Formula	System	Method	Total energy with respect to the R3m structure [meV atom⁻¹]
moissanite-6H (SiC)	relaxed from P63mc	GFN1-xTB (tight binding)	-573.3